Calculated properties

rev-vdW-DF2//r²SCAN+rVV10 run on α-cristobalite SiO2(101) surface with 4.9 single silanols/nm², etch step (*O)SiF3 + HF(g) + MeOH(g) → *OH + CH3OH(g) + SiF4(g) (HF breaking the last Si-O back bond, with MeOH as the proton's relay; once the site has reacted with 2 HF), 1.63 nm² surface cell (remark: not checked against measurements) finished: co-adsorption energy of both molecules before reaction (negative if bound) = -1.26 eV, reaction energy (from the separated reactants to the separated products) = -0.12 eV, reaction energy (from the separated reactants to the separated products, at the best site found) = -0.20 eV, reaction energy (from the separated reactants to the adsorbed products, before desorption) = -1.19 eV, desorption energy of both gaseous products = 1.07 eV